First-principles data

formula  symmetry  case  functional  remark  result
ordered PbSi0.5Ge1.5  Cm  at the lattice parameters of Sn2SiGe3  DFT-LDA  -  lowest optical phonon at the zone centre (negative if imaginary) 41.70 cm⁻¹
Sr3PCl3  Pm-3m  -  r2SCAN meta-GGA  without LO-TO splitting  top optical phonon 230 cm-1